First-principles data

Calculations on an O atom (bonded to 1 In and 3 Zn; 3.06 Å from the defect) at an O vacancy with one H 4.2 Å away (charge -1; as H on metal; the missing O was bonded to 2 In and 2 Zn; the metals nearest to the vacant site are In at 1.6 Å, Zn at 2.0 Å, Zn at 2.5 Å, In at 3.1 Å and Zn at 3.3 Å) in amorphous ternary oxide containing indium and zinc in a mole ratio of 1 to 2 with DFT (r2SCAN) (remark: not checked against measurements; a learned potential made the glass; it may ionize in a larger cell; metals trap two of the electrons, and in HSE06 such forms are almost never as stable as charge +1; without the cell's charged background, about 0.2 eV higher per unit of positive charge; with the core hole its sign may differ) yield an initial-state oxygen 1s core-electron binding energy minus its mean value in the film without defects of 0.01 eV and an initial-state O 1s core-level binding energy shift relative to the same atom in the defect-free structure of -0.05 eV.
Calculations on a Pt-on-Si substitution (PtSi) in Ti3SiC2 (P63/mmc) with optB86b-vdW on r2SCAN geometries (remark: not checked against measurements) yield a solution energy of Pt relative to bulk Pt and bulk Si of 0.22 eV.
With r2SCAN+rVV10, we obtain for a surface Hf atom (bonded to 6 O, and to O of the adsorbate; 0.8 Å below the adsorbate-free surface's top heavy atom) beside adsorbed atomic O on bare monoclinic HfO2(-111) (coverage 0.76 per nm²) a d_min(Hf–O) of 1.98 angstrom, a maximum Hf–O bond length of 2.25 angstrom and a Hf(surface)-O(adsorbate) bond distance of 2.30 angstrom.
Calculations on SiH4* dissociation into SiH3* and H* on the Si-terminated (112) surface of tetragonal MoSi2 with 6.5 preadsorbed Br atoms per nm² (cell cross-section 1.24 nm^2) with harmonic transition-state theory on RPBE//rev-vdW-DF2 (remark: the surface itself rearranges; the layer has a lower arrangement that the search missed; the layer rearranges into a higher form than its reference, and a lower one may exist; the reactant is unbound in this method, so this means little) yield a log10 of the forward rate constant in s⁻¹ at 200 °C of 0.2, a log10 of the forward rate constant in s⁻¹ at 300 °C of 2.1 and a log10 of the forward rate constant in s⁻¹ at 400 °C of 3.4.
Calculations on the P-4m2 phase of InAlP2 with cadmium substituted for 6.25% of its aluminum atoms (6.8×10²⁰ dopants per cm³) (ordered alloy, periodically repeated neutral dopants, lattice constants fixed at the undoped r2SCAN values, no SOC) with LAK on r2SCAN geometries (remark: the same calculation in HSE06 missed its lab check) yield a computed carrier-induced bandgap shift at matched hole density (undoped host, uniform neutralising background) of 0.024 eV, a conductivity effective mass of the undoped host with an equal hole concentration in jellium of 0.705 m0 and an unscreened plasma frequency ħω_p (undoped host, same hole density, compensating jellium) of 1.15 eV.
With TASK on r2SCAN+rVV10 geometries, we obtain for a polar Pca2_1 Hf0.5Zr0.5O2(001) slab between the O faces of two IrO2(100) electrodes shorted together (8 cation planes thick, ordered alloy, rutile IrO2 strained to fit the film, abrupt single-domain model, polarization counted from cubic fluorite, with 1/2 O removed for each outermost cation at its top interface, polarized away from the top interface) (remark: the same calculation in HSE06 missed its lab check) an electron barrier Φ_e at the interface with negative bound polarization charge of 2.87 eV, an n-type SBH (polarization into the interface) of 1.89 eV, a Φ_p (P pointing away from the interface) of 2.45 eV and a hole Schottky barrier height with polarization pointing toward the interface of 3.43 eV.
With DFT (r2SCAN), we obtain for an O atom (bonded to 1 In, 1 Ga and 1 Zn; 2.80 Å from the defect) at an O vacancy holding two H (charge +2; as one H on metal and a hydroxyl; the missing O was bonded to 1 In and 2 Ga; nearest metals Ga at 1.9 Å, In at 1.9 Å, Ga at 3.1 Å, Ga at 3.2 Å and Ga at 3.6 Å) in In-Ga-Zn oxide (amorphous, 2:3:1 metal atomic ratio) (remark: such values missed their lab check; a learned potential made the glass; includes a lasting rearrangement of the glass) an electric quadrupole coupling constant C_Q of the O-17 nucleus of 5.32 MHz and a η (EFG) of 0.67.
With r2SCAN on HSE06 geometries, we obtain for the Si–Mg complex (SiC–MgC) in C (Fd-3m) (charge -1, spin 1/2, about Cs symmetry, nucleus: C with 2 C at 1.44 to 1.45 Å, 1 Mg at 1.80 Å and 1 Si at 1.94 Å, with the most spin) a Voronoi spin population of the atom of 0.439 electrons.
With HSE06 on r2SCAN geometries, we obtain for an additional tantalum atom in the amorphous Al2O3 matrix (ground-state site in each structural model, averaged over models) (remark: not checked against measurements; a learned potential made the glass) a (+4/+3) CTL above the VBM of 2.76 eV, a (+3/+2) CTL above the VBM of 3.47 eV, a (+2/+1) CTL above the VBM of 4.24 eV and a (+1/0) CTL above the VBM of 4.47 eV.
Calculations on an O atom (bonded to 4 In at 2.13 to 2.23 Å) in amorphous In2O3 (a-In2O3) (pristine structure from quench run 6) with LAK on r2SCAN geometries (remark: such values missed their lab check; a learned potential made the glass) yield an electric quadrupole coupling constant C_Q of the O-17 nucleus of -1.85 MHz.
With DD-RSH-CAM, we obtain for the Ru interstitial (Ru_i) in ordered Ga0.75Al0.25P (P-43m) (chemically ordered alloy) (remark: a lower state may be missing; less sure for a partly filled d or f shell; a charge may not be stable; this method missed its lab check) a (0/−2) CTL above the VBM of 2.25 eV and a (0/−2) CTL below the CBM of 0.13 eV.
Calculations on a Sb-on-Ga substitution (SbGa) in luzonite Ga0.75Al0.25As (P-43m) (chemically ordered alloy) with hybrid DFT (HSE06) yield a (+2/+1) CTL above the VBM of 0.82 eV, a (+2/+1) CTL below the CBM of 0.85 eV, a (+1/0) CTL above the VBM of 1.20 eV and a (+1/0) CTL below the CBM of 0.47 eV.
Calculations on Cd solute in Hf (P63/mmc) with optB86b-vdW on r2SCAN geometries (remark: the same calculation in r2SCAN missed its lab check on differences between solutes) yield an activation energy for vacancy-mediated diffusion at equilibrium, referenced to the most stable site of 3.15 eV.
With r2SCAN+rVV10, we obtain for the band of the Si-H stretch of SiH bonded to three Si (2 modes per cell) at the reacting site after the step Si-H* + CoCp2 → Si-C5H5* + CoH(C5H5) on Si(100)-(2×1):H with one H bonded to each Si of every dimer (supercell cross-section 1.2 nm²) (remark: the product may have lower forms) an intensity-weighted ⟨ν̃_harm⟩ of 2187 cm-1, a band position with Morse anharmonic correction of 2108 cm-1 and an ω_harm (D in place of H) of 1573 cm-1.
Calculations on Re_6/ML-MoSe2 (ML = monolayer) (lowest-energy structure found, unreacted with the surface) with DFT (PBEsol) (remark: the same calculation in r2SCAN+rVV10 missed its lab check; rests on an intact structure that is metastable against reacting with the surface) yield an energy released per atom when isolated adatoms aggregate into the cluster (positive if exothermic) of 3.61 eV, an adatom detachment energy (one atom, final state an isolated adatom) of 5.26 eV, a dissociation energy into adsorbed 4-atom and 2-atom clusters of 6.40 eV and a dissociation energy into adsorbed 3-atom and 3-atom clusters of 6.60 eV.
With rev-vdW-DF2//r2SCAN+rVV10, we obtain for the etch step (*O)3Si(OH) + HF(g) → (*O)3SiF + H2O(g) (HF replacing OH) on amorphous SiO2 with 4.1 OH per nm² (at a site where one Si atom starts bonded to O at 1.60, O at 1.63, O at 1.64, O at 1.64 Å, 1.45 nm² cell) (remark: not checked against measurements; one patch of a glass that a learned potential made; one site of one small amorphous model; the surface is metastable, as it has a lower form) an E_ads of the reactant prior to reaction (more negative = stronger binding) of -0.56 eV.
With optB88-vdW//rev-vdW-DF2, we obtain for the reaction IrCl3* → IrCl2* + Cl* on Si-terminated IrSi(011) (axes b < a < c) precovered with 3.8 N(CH3)2 per nm² (1.57 nm² cell) (remark: the same calculation in rev-vdW-DF2 missed its lab check on clean surfaces' barriers; the layer rearranges into a higher form than its reference, and a lower one may exist; an adsorbed state may be short-lived; it may split as it lands; the saddle has no imaginary mode on a rigid slab; an earlier saddle may be higher) a transition-state energy relative to the adsorbed reactant of 0.13 eV.
Calculations on an O atom (bonded to 1 Ga and 2 Zn; 1.73 Å from the defect) at interstitial H (charge -1; as a hydroxyl; nearest metals Zn at 2.2 Å, Zn at 2.3 Å, Ga at 2.4 Å, Ga at 2.5 Å and Zn at 2.6 Å) in amorphous ternary oxide containing gallium and zinc in a mole ratio of 1 to 1 with DFT (r2SCAN) (remark: such values missed their lab check; a learned potential made the glass; metals trap two of the electrons; includes a lasting rearrangement of the glass) yield an electric quadrupole coupling constant C_Q of the O-17 nucleus of 5.70 MHz and a η (EFG) of 0.65.
Calculations on an O vacancy near the interface of HfO2/SiO2 on the (110) surface of Si (0.1 Å into the amorphous HfO2 from interface 2, the first interface of SiO2 with HfO2, at a site bonded to 2 Hf + 1 Si) with HISS (remark: one site in one model; the same calculation in HSE06 missed its lab check) yield a trap energy E_T − E_V for the +1/0 transition, referenced to the Si valence band of 1.09 eV.
With LAK with a full core hole on r2SCAN geometries, we obtain for an O atom (neighbours Zn at 2.02 Å (which has 4 O), Zn at 2.04 Å (4 O), In at 2.12 Å (5 O), Zn at 2.21 Å (5 O); 2.69 Å from the defect) at an O vacancy (charge +2; the missing O was bonded to 2 In and 1 Zn; nearest metals Zn at 2.1 Å, In at 2.2 Å, In at 2.3 Å, In at 3.3 Å and Zn at 3.5 Å) in In-Ga-Zn oxide (amorphous, 2:1:3 metal atomic ratio) (remark: such values missed their lab check; a learned potential made the glass) an O K-edge absorption onset shift relative to the same atom without the defect of -0.63 eV and an O K-edge absorption centroid shift relative to the same atom without the defect of 0.55 eV.
With DFT-LDA, we obtain for a 5-layer stack of InSe in AbbA BccB CaaC BccB AbbA stacking (sites lettered from the bottom, anions in capitals) (remark: not checked against measurements) a VBM relative to the vacuum level above of -5.482 eV and a CBM energy referenced to the top-surface vacuum level of -4.900 eV.
With ωB97M(2) with measured sublimation enthalpies, we obtain for the reaction 1/2 [Cu(iPr-amd)]2(g) + 1/4 [Al(CH3)3]2(g) → Cu(s) + 1/2 Al(iPr-amd)(CH3)2(g) + 1/2 CH3CH(CH3)NC(CH3)NC(CH3)CH3(g) + 1/2 CH4(g) (iPr-amd: N,N'-diisopropylacetamidinate) (remark: the same calculation in ωB97M-V missed its lab check) a ΔH_r at 298 K of -0.50 eV.
Calculations on an O dangling bond (backed by one Si) near the interface of SiO2 on Si0.5Ge0.5(001) strained to Si (5.3 Å into the amorphous SiO2 from interface 1, total charge 0, reaction: O-H + H′2 → O-H′ + HH′) with hybrid DFT (HSE06) (remark: one path at one site in one model; the reactants have a lower arrangement; this method missed its lab check) yield a forward reaction barrier of 2.80 eV.
With PBEsol on HSE06 geometries, we obtain for La on Zr's site next to Ti on Zr's site in monoclinic ZrO2 (P21/c) (charge 0, spin 1/2, about C1 symmetry, nucleus: Zr with 7 O at 2.02 to 2.36 Å, 2.18 Å from the atom with the most spin) (remark: a lower, rearranged state exists; the isotropic part lacks core polarization) a b(⁹¹Zr) (axial hf coupling, A∥ = a + 2b) of -0.49 MHz.